Calculations on a 2D sheet of 6R-PbI2 [R-3m] (1L) with PBE+D3(BJ) yield a mean electron mass of 0.27 m_e.

Calculations on InSc5N6 [C2/m] with PBE yield a mean electron mass of 0.42 m_e.

With PBEsol, we obtain for SnGeTe2 [Cm] (remark: doubtful: the gap is so narrow that the bands may be inverted) a mean electron mass of 0.15 m_e.

Calculations on In2PBr [Pmn21] with PBE+D3(BJ) yield a mean electron mass of 0.30 m_e.

With r2SCAN+D4, we obtain for a sheet of In2SeS [R3m] (1 layer) a mean electron mass of 0.23 m_e.

Calculations on Al5PAs3Sb [R3m] with LDA (remark: doubtful: the gap is so narrow that the bands may be inverted) yield a mean electron mass of 0.33 m_e.

Calculations on AlInO3 [Cm] with PBEsol yield a mean electron mass of 0.26 m_e.

Calculations on Al2GaIn2P5 [R3m] with r2SCAN+rVV10 (remark: doubtful) yield a mean electron mass of 0.16 m_e.

Calculations on PbGePBr [Pmn2_1] with rev-vdW-DF2 yield a mean electron mass of 0.33 m_e.

With TPSS, we obtain for a 2D sheet of 3R-MoSe2 (1L) a mean electron mass of 0.56 m_e.

With RPBE, we obtain for ZnMgCd2Te4 [P-42m] a mean electron mass of 0.10 m_e.

Calculations on AlInSO2 [P1] with PBEsol yield a mean electron mass of 0.25 m_e.

Calculations on PbSnGeSiO8 [P2] with PBEsol yield a mean electron mass of 0.18 m_e.

Calculations on Na8SeS3 [Pm-3m] with r²SCAN yield a mean electron mass of 0.30 m_e.

Calculations on a sheet of InGaSeTe [R3m] (1 layer) with PBE+D3 yield a mean electron mass of 0.15 m_e.

With PBE, we obtain for Si3GeO8 [P3] a mean electron mass of 0.64 m_e.

With rSCAN, we obtain for cubic perovskite PbCsI3 a mean electron mass of 0.18 m_e.

With GLLB-SC, we obtain for CaFCl [P3m1] a mean electron mass of 1.25 m_e.

With GLLB-SC, we obtain for CdMgCl4 [C2/m] a mean electron mass of 0.56 m_e.

Calculations on GaAl2In3N6 [P31m] with PBE yield a mean electron mass of 0.13 m_e.

With r2SCAN+rVV10, we obtain for Mg2ZnCd3SSe5 [P3m1] a mean electron mass of 0.17 m_e.

With LDA, we obtain for a sheet of 3R-MoS2 [R3m] (3 layers) a mean electron mass of 0.73 m_e.

Calculations on Sr2Pb2Bi2AsCl3 [Cm] with LDA (remark: doubtful: the gap is so narrow that the bands may be inverted) yield a mean electron mass of 0.22 m_e.

Calculations on GaAl3Sc6N10 [Amm2] with PBE yield a mean electron mass of 0.23 m_e.

Calculations on Ge2SiCN4O2 [P1] with PBE yield a mean electron mass of 0.60 m_e.

With r2SCAN+D4, we obtain for Al2MgS4 [R-3m] a mean electron mass of 0.47 m_e.

With PBE, we obtain for LuTaO4 [C2/m] a mean electron mass of 1.06 m_e.

Calculations on a 2D sheet of monoclinic InSe [C2/m] (thickness of 2 layers) with r²SCAN yield a mean electron mass of 0.35 m_e.

Calculations on ScInN2 [R-3m] with r2SCAN+D3(BJ) yield a mean electron mass of 0.73 m_e.

With PBE, we obtain for LaNO4 [I4_1/amd] (remark: doubtful) a mean electron mass of 0.92 m_e.

Calculations on SnSi2GeO8 [P1] with r²SCAN yield a mean electron mass of 0.61 m_e.

Calculations on GePbN2O [Cm] with PBEsol+D3(BJ) (remark: doubtful: it relaxed to a cell whose proportions differ from the given one's by over 8%) yield a mean electron mass of 0.16 m_e.